Q: What does r²SCAN give for Ac2Zr3O9 (P-3c1)?
A: The net magnetic moment is 0.00 μB per atom.